Computed values

AgCuZn₂ in P4/mmm by DFT-LDA → N(E) within ~0.2 eV of EF 0.245 states/eV per atom, average Fermi velocity 12.05 10⁵ m/s
Y₄CS₂ in Cmmm by WC → N(E) within ~0.2 eV of EF 0.561 states/eV per atom
YMn₂Sn₂ in I4/mmm by hybrid DFT (HSE06) (remark: not the ground state) → N(E) within ~0.2 eV of EF 0.258 states/eV per atom, spin polarisation in the vicinity of the Fermi level -25.56 %, maximum spin magnetic moment on a single atom 4.306 μ_B
CuAl₄ in R3̄m by AM05 → N(E) within ~0.2 eV of EF 0.378 states/eV per atom